Computed values

GAM run on HfRh4Zn2Al [P4/mmm], In-for-Al substitution, 1-in-4 replacement finished: electronic density of states near the Fermi level (within about 0.4 eV) = 0.246 states/eV per atom